First-principles data

Crystal	Functional	Shortest P-Mo distance (adsorbate P, surface Mo) [Å]	Shortest F-Mo distance (adsorbate F, surface Mo) [Å]	r(Mo–P) within the adsorbate [Å]	Longest F-P bond length in the adsorbate [Å]
Mo(PF3)* on the Mo/N-terminated β-Mo2N(001) surface	rev-vdW-DF2	2.24	2.45	3.13	1.68